Simulation summary

Task: estimate the r²SCAN+D3(BJ)-ATM result for NaAgNb6O16 (C2) (remark: doubtful: it includes the strain energy of another functional's geometry).
Answer: enthalpy of mixing ΔH_mix from the C2/c end members AgNb3O8 and NaNb3O8 0.869 meV/atom